DFT results

Crystal	Space group	System	Functional	Remark	Formation energy [eV per atom]
Co2Pt3Cu	P4/mmm	-	DFT-PBEsol	-	-0.10
tetragonal In2MgSr3	P4/mmm	-	N12	doubtful: it includes the strain energy of another functional's geometry	-0.21
rhombohedral Ga2Ir2Ta2Zr	R-3m	-	DFT (LDA)	doubtful: it includes the strain energy of another functional's geometry	-0.51
orthorhombic AlNi2	Pnma	-	TM	doubtful: it includes the strain energy of another functional's geometry	-0.50
tetragonal Pd4Sb4TiZr2	I-42m	-	SCAN	doubtful: it includes the strain energy of another functional's geometry	-0.86
hexagonal C2SbSc4Te	P-6m2	-	r2SCAN+SOC	doubtful: it includes the strain energy of another functional's geometry	-0.98
In4S3Se	-	nanosheet	DFT-r2SCAN	-	-0.69
orthorhombic Ag3Au5Ti4	Imm2	-	OFR2	doubtful: it includes the strain energy of another functional's geometry	-0.21